{"formula": "tin oxide SnO", "sg": "I4/m, #87", "case": "biaxially strained by +2.4% in the (100) plane", "xc": "rev-vdW-DF2", "remark": "doubtful", "CBM effective mass [m_0]": 0.46}
{"formula": "C16H12O2", "sg": "P21/c", "xc": "r2SCAN+D3(BJ)", "remark": "doubtful: the cell isn't fully relaxed", "CBM effective mass [m_0]": 4.57}